Within DFT-r2SCAN, Zr2SnN (#160) (in the Ti2SnN lattice) (remark: doubtful) is found to have a ρλ along the c-axis of 34.85 10⁻¹⁶ Ω m².

V2In2N (#166) was studied in DFT-r2SCAN (remark: doubtful: two programs disagree under PBEsol), where its ρλ along the c-axis equals 26.79 10⁻¹⁶ Ω m².

Within DFT-r2SCAN, Nb2Ge3 (#139) is found to have a ρλ along the c-axis of 12.43 10⁻¹⁶ Ω m².

CuAl4 (#166) (in the AgAl4 lattice) was studied in DFT-r2SCAN, where its ρλ along the c-axis equals 9.200 10⁻¹⁶ Ω m².

Within DFT-PBEsol, YNi2P2 (P-3m1) is found to have a ρλ along the c-axis of 12.50 10⁻¹⁶ Ω m².

Within DFT-PBEsol, GaAlNAs (#156) (under 6 GPa) is found to have a ρλ along the c-axis of 75.37 10⁻¹⁶ Ω m².

Within DFT-r2SCAN, Hf3NbRh2 (P4/mmm) is found to have a ρλ along the c-axis of 42.49 10⁻¹⁶ Ω m².

Within DFT-r2SCAN, CdSc2InN (P4/mmm) is found to have a ρλ along the c-axis of 23.64 10⁻¹⁶ Ω m².

BaNi2As2 (#139) (in the BaRu2As2 lattice) was studied in DFT-r2SCAN, where its ρλ along the c-axis equals 33.03 10⁻¹⁶ Ω m².

Within DFT-PBEsol, AuRhCu2 (P4/mmm) is found to have a ρλ along the c-axis of 9.291 10⁻¹⁶ Ω m², a ν_VRH of 0.395, an aggregate compressional wave velocity V_P of 4.370 km s⁻¹, a polycrystalline transverse sound velocity of 1.821 km s⁻¹ and a θ_D^el of 258.8 K.

Within DFT-r2SCAN, TiTa2CN2 (#164) is found to have a ρλ along the c-axis of 6.403 10⁻¹⁶ Ω m².

LaCo2B2 (#139) ((001) plane strained biaxially by -1%) was studied in DFT-PBEsol, where its ρλ along the c-axis equals 10.54 10⁻¹⁶ Ω m², its strain energy E_s equals 2.710 meV atom⁻¹ and its average of the two in-plane principal stresses (tension taken as positive) equals -3.359 GPa.

Within MS-B86bl, α-titanium (#194) is found to have a ρλ along the c-axis of 10.06 10⁻¹⁶ Ω m².

CuSn2Sb (#166) was studied in DFT-r2SCAN, where its ρλ along the c-axis equals 7.019 10⁻¹⁶ Ω m².

Within DFT-PBEsol, ZrVB4 (#191) is found to have a ρλ along the c-axis of 11.61 10⁻¹⁶ Ω m².

Within DFT-r2SCAN, La3Zn2Ge (#123) is found to have a ρλ along the c-axis of 26.85 10⁻¹⁶ Ω m².

ScAg2Zn3 (#191) (in the ScPd2Zn3 lattice) was studied in DFT-r2SCAN, where its ρλ along the c-axis equals 9.878 10⁻¹⁶ Ω m².

HfCuGe (P-6m2) (on the lattice of HfCuSn) was studied in DFT-PBEsol, where its ρλ along the c-axis equals 25.32 10⁻¹⁶ Ω m².

Pd2AuAgSn (#156) (in the Pd2AuInSn lattice) was studied in DFT-r2SCAN, where its ρλ along the c-axis equals 15.07 10⁻¹⁶ Ω m².

CdY2ScN (#123) (in the MgY2ScN lattice) was studied in DFT-PBEsol, where its ρλ along the c-axis equals 18.03 10⁻¹⁶ Ω m².

Hf2PtH2 (#139) was studied in DFT-r2SCAN, where its ρλ along the c-axis equals 9.381 10⁻¹⁶ Ω m².

Ta2MoC2Si (I4mm) was studied in DFT-r2SCAN, where its ρλ along the c-axis equals 69.47 10⁻¹⁶ Ω m².

KRuO3 (P4/mmm) was studied in DFT-r2SCAN, where its ρλ along the c-axis equals 8.131 10⁻¹⁶ Ω m².

Within DFT-r2SCAN, Ba2Al3Si (#187) is found to have a ρλ along the c-axis of 156.0 10⁻¹⁶ Ω m².